First-principles data

When IrH(PF₃)₄(a) → Ir(PF₃)₄(a) + H(a) on the Ir(111) surface with a preadsorbed nitrogen density of 3.7 atoms/nm² (in-plane cell area 1.61 nm²) is calculated with RPBE//rev-vdW-DF2 (remark: this method puts whole depositions too far uphill; an adsorbed state may be short-lived), the reaction energy (each species adsorbed separately) is 0.54 eV.
We ran RPBE//rev-vdW-DF2 on the dissociation of adsorbed CH₃CH₂OH into adsorbed CH₃CH₂O and H on the Rh(111) surface precovered with 1.9 MeCp ligands per nm² (in-plane cell area 1.57 nm²) (remark: not checked against measurements) and found that its reaction energy (each species adsorbed separately) is 0.23 eV.
We ran optB88-vdW//rev-vdW-DF2 on W(CH₃)₆* → W(CH₂)(CH₃)₅* + H* on W(110) (remark: this method puts whole depositions too far uphill) and found that its reaction energy (each species adsorbed separately) is -2.73 eV.
We ran RPBE//r²SCAN+rVV10 on the ligand transfer F* + SiBr4 → Br* + SiFBr3, which hands Br to a top Al atom (originally bonded to 5 F) on 5-coordinate surface site on α-AlF₃(01-12) (surface area of 1.92 nm² per cell) (remark: not checked against measurements; the ligand ends on another atom) and found that its reaction energy (from the most strongly bound state found to the separated products) is -0.16 eV.
We ran optB88-vdW//rev-vdW-DF2 on the surface reaction Si₂H₆(ads) → 2 SiH₃(ads) on Si-terminated tetragonal WSi₂(112) with 12.9 O per nm² coadsorbed (in-plane cell area 1.24 nm²) (remark: not checked against measurements; the surface itself rearranges; may include a further rebuilding of the surface) and found that its reaction energy (each species adsorbed separately) is -0.07 eV.
When the reaction Ni(Cp)* → Ni* + (Cp)* on Al-terminated NiAl(100) is calculated with optB88-vdW//rev-vdW-DF2 (remark: this method puts whole depositions too far uphill), the reaction energy (each species adsorbed separately) is -0.15 eV.
We ran optB88-vdW//rev-vdW-DF2 on BH₃(a) → BH₂(a) + H(a) on the Mo(321) surface with a preadsorbed fluorine density of 10.8 atoms/nm² (in-plane cell area 1.11 nm²) (remark: not checked against measurements; the layer rearranges into a higher form than its reference, and a lower one may exist) and found that its reaction energy (each species adsorbed separately) is 0.09 eV.
We ran r²SCAN+rVV10//rev-vdW-DF2 on N₂H₄(a) → NH₂NH(a) + H(a) on the Ru(0001) surface with a preadsorbed oxygen density of 5.9 atoms/nm² (in-plane cell area 1.02 nm²) (remark: not checked against measurements) and found that its reaction energy (each species adsorbed separately) is -0.34 eV.
When CH₃NC(CH₃)(O)O* → CH₃NC(CH₃)O* + O* on Cu(111) is calculated with rev-vdW-DF2 (remark: not checked against measurements), the reaction energy (each species adsorbed separately) is -1.14 eV.
We ran r²SCAN on r²SCAN+rVV10 geometries on the reaction Si-Si + H2 → Si-H + H-Si of one molecule with one Si-Si bond in Si-rich hydrogenated amorphous silicon nitride (a-SiN:H, 13 at.% H, Si₅₂N₅₆H₁₆ supercell) (one site selected for a low-lying transition state, d(Si–Si) = 2.6 Å, attacked Si with 2 N and 2 Si neighbors, leaving Si with 1 N and 3 Si, ∠ at the latter = 109°, 112° and 126° from this bond) (remark: the same calculation in r2SCAN+rVV10 missed its lab check on reaction energies; the glass is a bond-switching model) and found that its reaction energy (from the free gas and the empty glass, negative if favourable) is -0.07 eV.
When the reaction Si-O + CH3OH → Si-OCH3 + H-O of one molecule with one Si-O bond in non-crystalline silicon oxycarbide containing 9 atom % C but no H (simulation cell Si₄₂C₁₀O₆₄) (for cleavage of one 1.67 Å bond selected for a low transition-state energy, where the attacked Si has 4 O neighbors and the departing O has 2 Si neighbors, with an Si–O–Si angle of 133°) is calculated with r²SCAN on r²SCAN+rVV10 geometries (remark: the same calculation in r2SCAN+rVV10 missed its lab check on reaction energies; the glass is a bond-switching model), the reaction energy (from the free gas and the empty glass, negative if favourable) is -1.43 eV.
When the loss of one Cl atom from adsorbed SiClF₂ to the Si/Ti-terminated Ti₅Si₃(0001) surface, leaving SiF₂* and Cl* is calculated with rev-vdW-DF2 (remark: not checked against measurements; the program warned about an electronic state), the reaction energy (each species adsorbed separately) is -1.30 eV.
We ran HSE06-D3(BJ)//r²SCAN+rVV10 on the reaction Ga(C2H5)2* → GaC2H5* + H* + C2H4(g) (β-hydride elimination; the group's β H atom goes to a surface Ge atom that is three or more bonds from its site) at the two atoms of one dimer (Ge-Ga(C2H5)2 and Ge-H) on otherwise clean Si(001)-2×1 with a top layer of Ge (in-plane supercell area of 2.36 nm²) (remark: not checked against measurements; the surface rearranged as it relaxed) and found that its reaction energy (to the separated products) is 0.73 eV, its reaction energy (to the adsorbed products, before desorption) is 0.26 eV and its desorption energy of the gaseous product is 0.47 eV.
We ran rev-vdW-DF2 on the reaction SiCl₄* → SiCl₃* + Cl* on Si-terminated NiSi₂(111) precovered with 5.2 Cl per nm² (in-plane cell area 1.15 nm²) (remark: not checked against measurements) and found that its reaction energy (each species adsorbed separately) is -0.22 eV.
When adsorbed SiH₂I₂ → adsorbed SiHI₂ + adsorbed H on Ni/Si-terminated NiSi(111) bearing 1.3 iPr-amd ligands per nm² (1.54 nm² cell, iPr-amd: N,N'-diisopropylacetamidinate) is calculated with rev-vdW-DF2 (remark: not checked against measurements; an adsorbed state may be short-lived), the reaction energy (each species adsorbed separately) is -1.16 eV.
When the reaction Cl* + H* → HCl (ligand's removal by adsorbed hydrogen; following HCl → Cl* + H*) on bare Co(0001) (0.84 nm² cell) is calculated with RPBE//r²SCAN+rVV10 (remark: not checked against measurements), the reaction energy (to the separated products) is 1.32 eV, the reaction energy (to the adsorbed products, before desorption) is 1.51 eV and the desorption energy of the gaseous product is -0.19 eV.
We ran rev-vdW-DF2 on the CH₂N* → CH₂* + N* step on the (001) face of Al/Cu-terminated η2-CuAl, indexed with b < c < a (remark: not checked against measurements) and found that its reaction energy (each species adsorbed separately) is 0.07 eV.
We ran RPBE//rev-vdW-DF2 on the reaction CH3Br* → CH3* + Br* on Mo/N-terminated β-Mo2N(001) (remark: not checked against measurements) and found that its reaction energy (each species adsorbed separately) is -1.60 eV.
We ran rev-vdW-DF2 on the elementary step Al(Me-amd)Cl₂* → AlCl₂* + Me-amd* on the Al-terminated Ni₂Al₃(10-11) surface (Me-amd: N,N'-dimethylacetamidinate) (remark: this method puts whole depositions too far uphill) and found that its reaction energy (each species adsorbed separately) is 0.22 eV.
When dissociation of adsorbed SiHCl₃ into adsorbed SiHCl₂ and adsorbed Cl on Ni-terminated δ-Ni₂Si(100), axes ordered b < a < c, at a PF₃ precoverage of 2.9 nm⁻² (in-plane cell area 1.05 nm²) is calculated with RPBE//rev-vdW-DF2 (remark: not checked against measurements; the layer rearranges into a higher form than its reference, and a lower one may exist; an adsorbed state may be short-lived; it may split as it lands), the reaction energy (each species adsorbed separately) is -0.60 eV.
We ran r²SCAN+rVV10 on the reaction Br* + H* → HBr(g) (recombinative desorption) at the two atoms of one dimer (Si-Br and Si-H) on otherwise H-covered 3C-SiC(001)-2×1 (A = 1.52 nm² per surface cell) (remark: not checked against measurements) and found that its reaction energy (to the separated products) is 3.98 eV.
When SiI₂OCH₃(ads) → CH₃O(ads) + SiI₂(ads) on HfSi(210) (Si termination, cell axes b < c < a) is calculated with r²SCAN+rVV10//rev-vdW-DF2 (remark: not checked against measurements), the reaction energy (each species adsorbed separately) is -0.02 eV.
We ran RPBE//rev-vdW-DF2 on the reaction Hf(HN(CH3)2)(N(CH3)2)(NH2)(Cp)* → Hf(N(CH3)2)(NH2)(Cp)* + HN(CH3)2* on Hf/N-terminated HfN(100) (remark: this method puts whole depositions too far uphill) and found that its reaction energy (each species adsorbed separately) is -1.18 eV.
We ran r²SCAN+rVV10 on the etch step SF6(g) → 3 F (each on 1 Ir) + SF3 (on 1 O) (SF6 breaking its S-F bond) on clean IrO₂(110) (surface area of 1.20 nm² per cell) (remark: not checked against measurements; a structure isn't fully relaxed) and found that its reaction energy (from the separated reactants to the product) is -4.23 eV.
When the reaction PH2* → PH* + H* (decomposition of an adsorbed fragment; the group's H moves to a surface Si atom that is three or more bonds from its site, and its P atom bonds to a surface Si atom that is bonded to its site) at two neighbouring rebonded atoms at a step's foot (Si-PH2 and Si-H) on otherwise clean Si(001)-2×1 with rebonded SB steps (4.73 nm² cell) is calculated with HSE06-D3(BJ)//r²SCAN+rVV10 (remark: not checked against measurements; a bare dimer is flat rather than buckled in some state; the steps were kept buckled, though a level form with spins is lower in some methods), the reaction energy is -0.65 eV.
When the etch step (*Ge)3GeH + Br2(g) → (*Ge)2GeHBr + *GeBr (Br2 breaking the Ge-Ge back bond) on Ge(111) surface with each topmost Ge atom bonded to one H atom (simulation cell of 1.25 nm²) is calculated with RPBE//r²SCAN+rVV10 (remark: not checked against measurements; a ligand bridges two atoms, which the equation doesn't show; other bonds change too), the reaction energy (from the separated reactants to the product) is 0.34 eV.
We ran RPBE//rev-vdW-DF2 on the dissociation AlH₂(Me-amd)* → AlH₂* + Me-amd* on the Al/Ru-terminated RuAl(110) surface (Me-amd: N,N'-dimethylacetamidinate) (remark: this method puts whole depositions too far uphill) and found that its reaction energy (each species adsorbed separately) is 1.43 eV.
We ran rev-vdW-DF2 on the reaction CH3O* → CH3* + O* on Si/Ti-terminated C54-TiSi2(131) (axes a < b < c) (remark: not checked against measurements) and found that its reaction energy (each species adsorbed separately) is -1.11 eV.
When the reaction C2* → 2 C* on Al-terminated D023-ZrAl3(110) is calculated with r²SCAN+rVV10//rev-vdW-DF2 (remark: not checked against measurements), the reaction energy (each species adsorbed separately) is 0.22 eV.
When the reaction Al(hfac)(CH3)2* → Al(hfac)(CH3)* + CH3* on Al/Cu-terminated θ-CuAl2(101) (hfac: hexafluoroacetylacetonate) is calculated with RPBE//rev-vdW-DF2 (remark: this method puts whole depositions too far uphill), the reaction energy (each species adsorbed separately) is -0.53 eV.
When the reaction W-O + HF → W-F + H-O of one molecule with one W-O bond in WO₃ in non-crystalline form (at one 1.71 Å bond picked for a low transition state, with the attacked W bonded to 5 O, and the leaving O to 1 W) is calculated with PBE0-D3(BJ) on r²SCAN+rVV10 geometries (remark: the same calculation in r2SCAN+rVV10 missed its lab check on reaction energies; a learned potential made the glass; other bonds change too; its cells are open ones, with large voids; the search is unsure in glasses with a metal; the attacked bond doesn't fully break), the reaction energy (from the free gas and the empty glass, negative if favourable) is -0.98 eV.
We ran rev-vdW-DF2//r²SCAN+rVV10 on the etch step (*O)3Si(OH) + HF(g) + NH3(g) → (*O)2SiF(OH) + *OH + NH3(g) (HF breaking the Si-O back bond, with NH3 as the proton's relay) on amorphous SiO₂ surface with 4.1 OH nm⁻² (four-coordinate silicon site, initial bond distances to oxygen 1.59, 1.61, 1.64 and 1.65 Å, 1.45 nm² cell) (remark: not checked against measurements; one patch of a glass that a learned potential made; one site of one small amorphous model; the surface is metastable, as it has a lower form) and found that its reaction energy (from the separated reactants to the separated products) is -1.23 eV, its reaction energy (from the separated reactants to the separated products, at the best site found) is -1.34 eV, its reaction energy (from the separated reactants to the adsorbed products, before desorption) is -2.11 eV and its desorption energy of the gaseous product is 0.87 eV.